1. amorphous Ga-Zn-O with Ga:Zn = 1:5, Zn atom (bonded to 4 O at 1.95 to 2.04 Å), defect-free, quenched sample 5: LAK on r2SCAN geometries (remark: such values missed their lab check; a learned potential made the glass) C_Q(⁶⁷Zn) -16.7 MHz
2. amorphous Ga-Zn-O with Ga:Zn = 1:1, Zn atom (bonded to 4 O at 1.89 to 2.07 Å), defect-free, quenched sample 7: r2SCAN with semicore states (remark: such values missed their lab check; a learned potential made the glass) C_Q(⁶⁷Zn) 24.2 MHz
3. amorphous InGaZnO_x (In/Ga/Zn molar ratio 2/1/3), Zn atom (bonded to 4 O; 3.07 Å from the defect) at interstitial H (charge +1; as a hydroxyl; nearest metals Zn at 2.3 Å, Ga at 2.5 Å, Ga at 2.6 Å, In at 2.6 Å and In at 2.9 Å): r2SCAN (remark: such values missed their lab check; a learned potential made the glass) C_Q(⁶⁷Zn) 14.5 MHz, electric field gradient asymmetry parameter 0.00
4. amorphous In-Zn-O with In:Zn = 1:3, Zn atom (bonded to 5 O; 3.48 Å from the defect) at an O vacancy with one H 2.5 Å away (charge -1; as H on metal; the missing O was bonded to 1 In and 3 Zn; the metals nearest to the vacant site are Zn at 1.5 Å, Zn at 1.7 Å, In at 2.1 Å, Zn at 2.1 Å and Zn at 3.1 Å): LAK on r2SCAN geometries (remark: such values missed their lab check; a learned potential made the glass; it may ionize in a larger cell; metals trap two of the electrons, and in HSE06 such forms are almost never as stable as charge +1; the sign means little, as η is near 1) C_Q(⁶⁷Zn) 14.3 MHz
5. amorphous Ga-Zn-O with Ga:Zn = 1:2, Zn atom (bonded to 4 O; 3.71 Å from the defect) at an O vacancy holding one H (charge -1; as H on metal; the missing O was bonded to 1 Ga and 3 Zn; nearest metals Zn at 1.7 Å, Ga at 1.9 Å, Zn at 1.9 Å, Zn at 2.0 Å and Zn at 3.5 Å): r2SCAN (remark: such values missed their lab check; a learned potential made the glass; it may ionize in a larger cell; metals trap two of the electrons, and in HSE06 such forms are almost never as stable as charge +1) C_Q(⁶⁷Zn) 19.0 MHz, electric field gradient asymmetry parameter 0.60
6. amorphous In-Zn-O with In:Zn = 1:5, Zn atom (bonded to 4 O; 3.54 Å from the defect) at two interstitial H from a split H2 (charge 0; as one H on metal and a hydroxyl; the metals nearest to either H are Zn at 1.7 Å, Zn at 1.7 Å, Zn at 2.3 Å, Zn at 2.4 Å and Zn at 2.6 Å): LAK on r2SCAN geometries (remark: such values missed their lab check; a learned potential made the glass) C_Q(⁶⁷Zn) -16.1 MHz
7. amorphous In-Zn oxide (In:Zn = 1:2), Zn atom (bonded to 4 O; 3.55 Å from the defect) at an O vacancy holding one H (charge -1; as H on metal; the missing O was bonded to 2 In and 2 Zn; nearest metals In at 1.9 Å, Zn at 2.1 Å, Zn at 2.1 Å, In at 2.2 Å and Zn at 3.5 Å): HSE06 on r2SCAN geometries (remark: such values missed their lab check; a learned potential made the glass; it may ionize in a larger cell; metals trap two of the electrons, and in HSE06 such forms are almost never as stable as charge +1) C_Q(⁶⁷Zn) 21.5 MHz
8. amorphous InGaZnO_x (In/Ga/Zn molar ratio 1/4/1), Zn atom (bonded to 4 O; 3.38 Å from the defect) at an O vacancy holding two H (charge 0; as two H on metals; the missing O was bonded to 3 Ga and 1 Zn; nearest metals Ga at 1.7 Å, Ga at 2.0 Å, Ga at 2.4 Å, Zn at 2.7 Å and Ga at 3.5 Å): HSE06 on r2SCAN geometries (remark: such values missed their lab check; a learned potential made the glass) C_Q(⁶⁷Zn) -25.2 MHz
9. amorphous InGaZnO_x (In/Ga/Zn molar ratio 1/3/6), Zn atom (bonded to 3 O; to 4 O without the defect; 2.38 Å from the defect) at interstitial H (charge -1; as a hydroxyl; nearest metals Zn at 2.2 Å, Zn at 2.4 Å, Ga at 2.4 Å, Zn at 2.7 Å and Zn at 2.8 Å): LAK on r2SCAN geometries (remark: such values missed their lab check; a learned potential made the glass; metals trap two of the electrons, and in HSE06 such forms are almost never as stable as charge +1; includes a lasting rearrangement of the glass) C_Q(⁶⁷Zn) 20.6 MHz